Computed values

[AM05] ordered Sn0.5Si0.4Ge0.1 [Cm, no. 8] (remark: doubtful: it includes the strain energy of another functional's geometry): E_form = 0.13 eV per atom